DFT results

Within r2SCAN-D4/SMD//B3LYP-D4, the cleavage of the Si–Si bond in the Si cluster model Si(OH)$_{3}$-SiH$_{3}$ by aqueous OH⁻ (6 further explicit waters, etchant at 1 mol/L, associative path) (remark: this method missed its lab check) is found to have a G(product complex) − G(separated reactants) at 25 °C of -124.3 kJ mol⁻¹.
Within PBEsol on r2SCAN geometries, Mo migration by the vacancy mechanism in Ti2AlN (space group P63/mmc) (on Al's site, paired with a vacancy of Al) (remark: not checked against measurements; activation energies built on it missed their lab check) is found to have a barrier to migration parallel to the (001) plane of 0.90 eV and an energy of the highest solute–vacancy exchange transition state above the lowest-energy solute–vacancy pair of 0.90 eV.
Within harmonic transition-state theory on rev-vdW-DF2, the elementary step SiI$_{3}$* + * → SiI$_{2}$* + I* on TaSi$_{2}$(10-12) with Si termination (remark: this method missed its lab check on barriers) is found to have a 200 °C forward rate constant, log10(k/s⁻¹) of 11.8, a 300 °C forward rate constant, log10(k/s⁻¹) of 11.9 and a 400 °C forward rate constant, log10(k/s⁻¹) of 12.0.
Within r2SCAN on HSE06 geometries, Cu on Hf's site in monoclinic HfO2 (space group P21/c) (charge +1, spin 1, about C1 symmetry, nucleus: O with 3 Hf at 2.03 to 2.17 Å, 2.82 Å from the atom with the most spin) (remark: a lower, rearranged state exists; the ground state is unsure) is found to have an electric quadrupole interaction constant eQV_zz/h of O-17 of 1.65 MHz and an atomic spin population (Voronoi partitioning) of 0.039 electrons.
Within r2SCAN+rVV10, methoxytrimethylsilane adsorbed on bare Ru(0001) (1.01 nm² cell) is found to have a closest O···Ru contact, O of the molecule to Ru of the surface of 2.33 Å and a total Bader charge of the adsorbed molecule of -0.02 e.
Within transition-state theory on rev-vdW-DF2//r2SCAN+rVV10, the reaction Ru(EtCp)2 → C14H17Ru* + H* (by C-H scission; Ru(EtCp)2 = bis(ethylcyclopentadienyl)ruthenium) at a full inhibitor layer of butanethiol (bound by BuSH → C4H9S* + ½ H2; 6.1 per nm²), less one molecule per cell, on clean (111) facet of Cu (1.48 nm² cell, gas at 10 Pa) (remark: not checked against measurements; an unconfirmed saddle; assumes that the H is carried off; with estimated vibrations) is found to have a log10 of the net turnover frequency in s⁻¹ at 150 °C, neglecting competing reactions of -22.1, a log10 of the net turnover frequency in s⁻¹ at 250 °C, neglecting competing reactions of -18.0 and a log10 of the net turnover frequency in s⁻¹ at 350 °C, neglecting competing reactions of -15.1.
The reaction [C6H6N]* + Ru(EtCp)2 → EtCp* + [C6H6N]Ru(EtCp) (Ru(EtCp)2 = bis(ethylcyclopentadienyl)ruthenium) at a full inhibitor layer of aniline (bound by aniline + OH* → C6H6N* + H2O; 4.2 per nm²), less one molecule per cell, on Cu$_{2}$O(100) model of the Cu native oxide, with 5.6 bridging OH sites per nm² (1.43 nm² cell) was studied in r2SCAN+rVV10 (remark: not checked against measurements; a surface atom is drawn up, over an unknown barrier; from a constrained structure, not a true saddle), where its saddle-point energy relative to the isolated reactants equals 3.99 eV and its activation energy from the adsorbed state equals 4.80 eV.
Within r2SCAN with semicore states, a Ga atom (bonded to 4 O at 1.78 to 1.91 Å) in amorphous In-Ga-Zn oxide (In:Ga:Zn = 3:2:1) (defect-free, quenched sample 2) (remark: such values missed their lab check; a learned potential made the glass) is found to have a C_Q (e²qQ/h) of ⁷¹Ga of -26.9 MHz.
An In atom (bonded to 6 O at 2.12 to 2.52 Å) in amorphous indium gallium zinc oxide with an atomic ratio of In:Ga:Zn = 5:1:6 (defect-free, quenched sample 1) was studied in HSE06 on r2SCAN geometries (remark: such values missed their lab check, which had only other elements; a learned potential made the glass), where its ¹¹⁵In nuclear quadrupole coupling constant (C_Q) equals -214 MHz.
The reaction MoCp2H2 → MoH(C5H5)2* + H* (MoCp2H2 = bis(cyclopentadienyl)dihydridomolybdenum) on clean (110) facet of Mo (1.12 nm² cell) was studied in rev-vdW-DF2//r2SCAN+rVV10 (remark: not checked against measurements; the product isn't quite the equation's), where its adsorbed-product state energy with respect to the isolated reactants equals -3.92 eV.
A Mo atom (in Cl3HMoS; bonded to 3 Cl and S, and to O of the surface) of the adsorbed product of the step O-MoCl4* + H2S → O-MoCl3(SH)* + HCl (earlier: MoCl5 binds at O-H and loses Cl as HCl) on α-cristobalite SiO2(101) with 4.9 single silanols per nm² (coverage 0.61 per nm²) was studied in PBEsol ΔSCF on r2SCAN+rVV10 geometries (remark: its lab check passed, but had no case like this; its calibration, in a metal, may not carry over; the product may have lower forms; less sure, as electrons probably drifted into a level that the hole pulls down; about the mean of a spin-split line; functionals disagree widely; less sure for a transition metal in a compound), where its molybdenum 3d5/2 ionisation energy referred to the adsorbate-free surface's vacuum level after calibration against a single measured line equals 237.60 eV.
Within ωB97M-V/SMD//B3LYP-D4, hydrolytic Si–N scission by the acid H$_{3}$O⁺(aq) in a Si(OH)$_{3}$-NHSiF$_{3}$ cluster representing silicon nitride (3 further explicit waters, etchant at 1 mol/L, associative path) (remark: this method missed its lab check; probably too high, as the hydronium must stay beside the bond) is found to have a relative Gibbs energy of the pre-reactive complex (25 °C, separated reactants as zero) of 33.4 kJ mol⁻¹, a relative Gibbs energy of TS1 (Si-O formation, 25 °C, separated reactants taken as zero) of 81.0 kJ mol⁻¹, a free energy of the adduct intermediate relative to the isolated reactants at 25 °C of 53.6 kJ mol⁻¹, a Gibbs free energy ΔG at 25 °C of the second transition state, in which the Si–N bond breaks and H is transferred, referenced to infinitely separated reactants of 53.8 kJ mol⁻¹ and a G(product complex) − G(separated reactants) at 25 °C of 14.8 kJ mol⁻¹.
A Ga atom (neighbours O at 1.85, 1.85 and 1.89 Å; H at 1.65 Å; nearest metal In at 3.33 Å; 1.65 Å from the defect) at an O vacancy holding one H (charge -1; as H on metal; the missing O was bonded to 2 In and 1 Ga; nearest metals In at 2.0 Å, In at 2.0 Å, In at 3.4 Å, In at 3.4 Å and In at 3.5 Å) in amorphous In-Ga oxide (In:Ga = 3:1) was studied in LAK on r2SCAN geometries (remark: such values missed their lab check; a learned potential made the glass; metals trap two of the electrons, and in HSE06 such forms are almost never as stable as charge +1), where its C_Q (e²qQ/h) of ⁷¹Ga equals 22.9 MHz and its electric field gradient asymmetry parameter equals 0.58.
Within binary-encounter-Bethe (BEB) theory on Hartree-Fock orbitals with an ωB97M-V threshold, gaseous WOF4(NHMe2) (name: (dimethylamine)tetrafluorooxotungsten) (remark: not checked against measurements; Hartree-Fock's electronic state may differ from DFT's) is found to have a total EI cross section (12 eV) of 0.0706 Å², a total EI cross section (15 eV) of 0.334 Å², a total EI cross section (20 eV) of 2.19 Å², a total EI cross section (30 eV) of 7.10 Å², a total EI cross section (50 eV) of 12.3 Å² and a total EI cross section (70 eV) of 14.3 Å².
Within BEEF-vdW on rescaled rev-vdW-DF2 geometries, the Pt_Si defect in the topmost plane of the Si-terminated (111) surface of NiSi$_{2}$ (remark: the same calculation in rev-vdW-DF2 missed its lab check on pure metals) is found to have a Pt_Si defect formation energy with chemical potentials from solid Pt and solid Si of 0.51 eV and an energy of segregation from the corresponding site 4.6 Å deep to this site (negative if favorable) of 1.12 eV.
Within scalar-relativistic r2SCAN, an isolated Mo⁰–Lu⁰ atom pair (lowest electronic state found, relative to the separate atoms) (remark: not checked against measurements) is found to have an interatomic potential at 0.35 Å of 10001.6 eV, an interatomic potential at 0.4 Å of 6847.1 eV, an interatomic potential at 0.45 Å of 4803.4 eV, an interatomic potential at 0.5 Å of 3382.9 eV, an interatomic potential at 0.6 Å of 1761.7 eV and an interatomic potential at 0.7 Å of 994.3 eV.
Within HSE06 (relaxed in HSE06), a defect of charge +2 consisting of holes self-trapped as a peroxide in a loosely packed amorphous InGaZnO$_{4}$ network of density 4.75 g/cm³ (mean over sites at the top of the valence band) (remark: a learned potential made the glass; not checked against measurements, and a related check on crystals missed) is found to have an effective correlation energy U_eff of -0.53 eV.
Within r2SCAN+rVV10, the band of the Ge-H stretch of GeH bonded to Ge and two Si (one mode per cell) at the reacting site after the step H2O(g) → OH* + H* (at the two atoms of one dimer (bare Ge and bare Ge)) on Si(001)-(2×1) surface terminated with hydrogen except at the reaction site (2.4 nm² cell) (remark: not checked against measurements; this method's intensities are noisy on Si and Ge, and weak ones by twofold or more; the product may have lower forms) is found to have a per-cell infrared absorption intensity for light polarized normal to the surface of 26 km/mol.
Within ωB97M-V//r2SCAN+rVV10, H2O adsorbed on a full inhibitor layer of (dimethylamino)trimethylsilane (bound by SiMe3(NMe2) + H* → SiC3H9* + C2H7N; 2.0 per nm²) on OH- and NH-terminated β-Si$_{3}$N$_{4}$(0001) (6.0 OH/nm², 6.0 NH/nm²) (1.50 nm² cell) (remark: r2SCAN+rVV10 missed its lab check on layers' densities and losses; the slab has a lower form) is found to have an adsorption energy for molecular (undissociated) adsorption, negative if favourable of -0.40 eV.
The complex formed by a vacancy on the silicon sublattice and the hydrogen interstitial in zinc-blende SiGe (space group F-43m) (an ordered alloy, charge -2, spin 1/2, about Cs symmetry, nucleus: Ge with 3 Si at 2.41 to 2.47 Å and 1 H at 2.69 Å, with the most spin, mean of 2 alike) was studied in HSE06, where its atomic spin population (Voronoi partitioning) equals 0.201 electrons, its net s-electron spin within the atom's projector augmented-wave sphere equals 0.054 electrons and its l = 1 component of the spin population in the atom's PAW sphere equals 0.084 electrons.
Ag on Sn's site in rutile SnO2 (space group P42/mnm) (with the pure elements as reservoirs) was studied in r2SCAN with HSE06 band edges (remark: not checked against measurements), where its midgap formation energy equals 7.17 eV and its favored charge state for the Fermi level at the gap center equals 0.00 e.
Within scalar-relativistic LDA, an isolated pair of neutral Cl and La atoms (lowest electronic state found, relative to the separate atoms) (remark: not checked against measurements) is found to have an interatomic potential at 2 Å of -3.595 eV and an interatomic potential at 2.2 Å of -5.444 eV.
the reaction BH3* + F* → BH2* + HF* on Ir(211) was studied in harmonic transition-state theory on RPBE//rev-vdW-DF2 (remark: an earlier saddle may be higher), where its log10 of the forward rate constant in s⁻¹ at 200 °C, per site at unit coverages equals 7.9, its log10 of the forward rate constant in s⁻¹ at 300 °C, per site at unit coverages equals 8.9, its log10 of the forward rate constant in s⁻¹ at 400 °C, per site at unit coverages equals 9.6 and its log10(k$_{rev}$/s⁻¹) at 300 °C, per site at unit coverages equals 7.2.
An O atom (neighbours Ga at 1.90 Å (which has 5 O), Ga at 1.93 Å (5 O), Ga at 2.00 Å (5 O)) in amorphous-phase Ga$_{2}$O$_{3}$ (defect-free, quenched sample 1, 1 eV broadening, energy scale calibrated to ZnO's measured peak) was studied in LAK with a full core hole on r2SCAN geometries (remark: not checked against measurements; a learned potential made the glass), where its maximum cross-section σ$_{max}$ of the 1st of 4 O K-edge absorption peaks equals 1.33 Mb, its cross section at the 2nd of 4 maxima in the O K-edge NEXAFS equals 0.84 Mb, its O K-edge XANES intensity at the top of peak 3 of 4 (as a cross section) equals 0.47 Mb and its oxygen K-edge X-ray absorption cross section at peak 4 of 4 equals 0.43 Mb.